First-principles data

| Crystal | Symmetry | Method | Remark | Mixing energy relative to BeCdSn2As4 and BeCdPb2As4 in the I-4 structure [meV atom⁻¹] |
|---|---|---|---|---|
| BeCdSnPbAs4 | C2 | LAK | doubtful: it includes the strain energy of another functional's geometry | 8.248 |